Calculated properties

With r²SCANh, we obtain for Na$_{2}$IrN (space group P3$_{1}$21) a V/N of 16 Å³ per atom.

With r²SCAN, we obtain for the (331) surface of Co2ZrGe (space group Fm-3m) a work function Φ of 4.1 eV.